{"formula": "Ti3PdAl2C", "sg": "Fd-3m", "xc": "r²SCAN", "formation enthalpy [eV per atom]": -0.81}